Calculated properties

Task: estimate the r²SCAN result for SrLiB3S6 (Cc).
Answer: ε_elec from r2SCAN 4.19

Task: estimate the r2SCAN+rVV10 result for Ga2InAu2 (P6_3/mmc).
Answer: D_calc 10.85 g/cm³, energy above the lowest-energy combination of other phases -14 meV per atom, cohesion energy 3.52 eV per atom and D(EF) 0.31 per eV per atom

Q: What does r²SCAN give for Ga3K (I-4m2)?
A: The compression modulus is 39 GPa.

Task: estimate the r²SCAN result for Sr-celsian (strontium aluminosilicate) (C2/c).
Answer: shear modulus μ 32 GPa and Young's modulus of elasticity 85 GPa

Q: What does r²SCAN give for SnIn3Li6 (P2_1/m)?
A: The r2SCAN electron-phonon resistivity at 300 K in the lowest-resistivity direction is 25.65 micro-ohm cm.

Task: estimate the r2SCAN+rVV10 result for the (01-12) surface of HoRh3Ge7 (R-3c).
Answer: γ_surf 1.50 J/m2

Q: What does r²SCAN give for PdWTi2 (P4/mmm)?
A: The volume per atom is 15.7 Å^3/atom.

Task: estimate the linear response in r2SCAN result for V8Mo4Cr (C2/m).
Answer: λep (r2SCAN, with any SOC correction) 0.65